Simulation summary

## LiAgTaNbO6 in #146, ε_[1-100] = -1%, uniaxial
PBEsol results
avg. transverse strain ε_T: 0.290 %

## ordered Ta0.5Nb0.5MoCo4 in #156, ε_[1-100] = -1%, uniaxial
PBEsol results
avg. transverse strain ε_T: 0.281 %